DFT results

r2SCAN run on orthorhombic NbMoBN(111) surface (Cmcm, #63) finished: electron work function = 3.8 eV
r2SCAN run on tetragonal palladium selenide (Pd₄Se) (P4̄2₁c, #114), (210) surface finished: electron work function = 4.9 eV
r2SCAN run on monoclinic scandium oxide (Sc₄O) (P2/m, #10), (001) surface finished: electron work function = 3.6 eV
r2SCAN run on rhombohedral Zr-Ru-In compound Zr₃Ru₄In(101̄4) surface (R3̄m, #166) finished: electron work function = 3.9 eV